When an O atom (bonded to 1 In, 1 Ga and 1 Zn; 3.05 Å from the defect) at interstitial H (charge -1; as H on metal; nearest metals In at 1.9 Å, In at 2.3 Å, Ga at 3.2 Å, In at 3.2 Å and In at 3.3 Å) in low-density amorphous InGaZnO4 (5.53 g/cm³) is calculated with HSE06 on r²SCAN geometries (remark: such values missed their lab check; a learned potential made the glass; usually not the lowest form at this charge), the nuclear quadrupole coupling constant C_Q of ¹⁷O is 5.42 MHz.